DFT results

With r2SCAN+rVV10, we obtain for the reaction NH2* + OctPO3H2 → C8H18O3P* + NH3 (OctPO3H2 = octylphosphonic acid) on a-Si<sub>3</sub>N<sub>4</sub> with 4.3 NH<sub>2</sub>/nm² and 4.3 NH/nm² (2.33 nm² cell) (remark: one patch of a glass that a learned potential made; the slab has a lower form) a d<sub>TS</sub>(H–N) of the bond formed in the reaction of 1.02 Å, a d<sub>TS</sub>(Si–O) of the bond formed in the reaction of 2.40 Å, a d<sub>TS</sub>(O–H) of the bond cleaved in the reaction of 1.95 Å, a d<sub>TS</sub>(Si–N) of the bond cleaved in the reaction of 1.84 Å and a lower bound on the magnitude of the imaginary vibrational frequency at the transition state of 98 cm^-1. Calculations on the reaction La-O-H* + Hf(NMe2)4 → La-O-Hf(NMe2)3* + HNMe2 (next cycle's ligand exchange; following O-H* + LaCp3 → O-La(C5H5)2* + CpH and then O-La(C5H5)2* + H2O → O-La(C5H5)(OH)* + CpH and then O-La(C5H5)(OH)* + H2O → O-La(OH)2* + CpH; the grafted La is bonded to two O and two OH of the surface) on α-cristobalite SiO<sub>2</sub>(101) with 4.9 single Si-OH groups per nm² (1.63 nm² cell) with r2SCAN+rVV10 yield a d(H–N) at the TS (bond formed) of 1.41 Å, a d(Hf–O) at the TS (bond formed) of 2.10 Å, a TS bond length of the O–H bond that is cleaved of 1.15 Å, a TS bond length of the Hf–N bond that is cleaved of 2.22 Å and a lower bound on the magnitude of the imaginary frequency at the transition state of 965 cm^-1.